Calculated properties

## gaseous PtF3, name: platinum trifluoride
ωB97X-D3(BJ) results
center-to-ligand d_min(Pt–F): 1.858 angstrom
longest Pt(center)–F(ligand) distance: 1.875 angstrom
smallest ∠(F–Pt–F): 92 deg
maximum F-Pt-F angle: 175 deg